Simulation summary

* Hf1 O6 Ti1 W1 [P1, triclinic]: MS-B86bl (remark: doubtful: it includes the strain energy of another functional's geometry) excess enthalpy over a mechanical mixture of C2 WTi$_2$O$_6$ and C2 WHf$_2$O$_6$ 13.82 meV atom⁻¹